CaMg$_{2}$Rh (space group Pnma), (010)-oriented surface, 11.7 Å thick layer
functional: r2SCAN+SOC
work function: 3.34 eV

TiNb5Mo6 (space group Immm), (001) surface, 6.8 Å film
functional: vdW-DF3-opt2
work function: 4.86 eV

K2CuNbS4 (space group Fddd), (100) surface, 6.9 Å film
functional: PBEsol
work function: 3.86 eV

Ge$_{2}$SbTe$_{4}$ (space group C2/m), (110)-oriented surface, 7.8 Å thick layer
functional: HSEsol
work function: 4.95 eV

Ta3Mo4Cr (space group P4/mmm), (110) surface, 4.5 Å film
functional: r2SCAN
work function: 4.55 eV

VW$_{4}$Si$_{10}$ (space group Fmmm), (010)-oriented surface, 7.8 Å thick layer
functional: N12
work function: 4.21 eV

Hf$_{3}$Ta$_{2}$S$_{2}$Se$_{8}$ (space group Cm), isolated sheet, layer number N = 1
functional: SG4
work function: 5.12 eV

Ba$_{3}$Sr$_{2}$Ca (space group Cmmm), (100)-oriented surface, 6.6 Å thick layer
functional: HSE06
work function: 2.35 eV

BaAg2Ge2 (space group I4/mmm), (100) surface, 4.6 Å film
functional: PBEsol
work function: 3.47 eV

Ti$_{2}$InN, thin (11-20)-oriented layer, ~9 Å thick, indexed on the ordered crystal's axes, outermost In replaced by Ga
functional: PBEsol
work function: 3.52 eV

Pt$_{2}$Se$_{3}$Te (space group P2$_{1}$/m), isolated sheet, 2 layers thick
functional: LDA
work function: 5.10 eV

Y$_{5}$AgIn$_{4}$ (space group P4/mmm), (110)-oriented surface, 10.0 Å thick layer
functional: r2SCAN+SOC
work function: 3.49 eV

ThPtIn (space group P-62m), (10-10)-oriented surface, 13.0 Å thick layer
functional: N12
work function: 2.85 eV

Sn$_{4}$SbAs$_{2}$ (space group I-42m), (101)-oriented surface, 10.5 Å thick layer
functional: LDA
work function: 4.47 eV

Pt3Pd (space group P63/mmc), (0001) surface, 9.3 Å film
functional: LDA
work function: 5.96 eV

BaNi$_{3}$ (space group R-3m), (11-20)-oriented surface, 4.1 Å thick layer
functional: PBEsol
work function: 3.59 eV

SrPdAl$_{3}$, thin (100)-oriented layer, approx. thickness 13 Å, Ga instead of the outermost Al
functional: r2SCAN
work function: 3.77 eV

BaAuZnIn (space group R3m), (11-20)-oriented surface, 11.4 Å thick layer
functional: r2SCAN+SOC
work function: 3.09 eV

AgCu (space group P4/nmm), (101)-oriented surface, 8.3 Å thick layer
functional: HISS
work function: 4.18 eV

TaMo$_{2}$C (space group P6$_{3}$/mmc), (11-20)-oriented surface, 6.0 Å thick layer
functional: PBEsol
remark: doubtful: the cells may differ in a second way, such as a distortion that only some of them made, so their differences needn't come from the stated change
work function: 3.88 eV

Ti$_{4}$AuC$_{2}$Sb (space group P-6m2), (11-20)-oriented surface, 4.7 Å thick layer
functional: PBEsol
work function: 3.94 eV

Ti$_{4}$WGe$_{3}$ (space group I4/mcm), (101)-oriented surface, 9.0 Å thick layer
functional: HSE06
work function: 3.95 eV

CrMoAs$_{2}$ (space group Pmc2$_{1}$), (110)-oriented surface, 14.5 Å thick layer
functional: r2SCAN
remark: doubtful
work function: 4.97 eV

Ti4InSiC2 (space group P-6m2), (11-20) surface, 6.1 Å film
functional: PBEsol
work function: 3.31 eV